First-principles data

CdS (R3m) / r2SCAN and r2SCAN+rVV10 / static dielectric constant ε_0: 8.8; vs experiment: CdS (hexagonal, P63mc): static permittivity = 8.9 (single crystal)
Tb3WO6(BO3) (P63) / r²SCAN / static dielectric constant ε_0: 14.8
AgCrO3F (C2/m) / r²SCAN / static dielectric constant ε_0: 6.9
mullite-type Bi2Fe4O9 / PBEsol+U / static dielectric constant ε_0: 19.5; vs experiment: static permittivity = 10 (combustion-synthesised material)